Simulation summary

According to LDA, Pb substituting for Mg in post-perovskite MgGeO3 (Cmcm) (1 in 6) (remark: doubtful: it includes the strain energy of another functional's geometry) has an energy of substitution of 5.3 eV.